With rev-vdW-DF2, we obtain for the reaction Ni(CH2CHCH2)2* → Ni(CH2CHCH2)* + CH2CHCH2* on Al/Ni-terminated NiAl(110) a length of the breaking Ni-C bond in the transition state of 2.50 Å, a magnitude of the TS imaginary frequency with the slab atoms held fixed of 38 cm⁻¹, a q_Bader(ads) at the TS of -1.02 e and a ZPE(TS) − ZPE(reactant state) of 0.01 eV.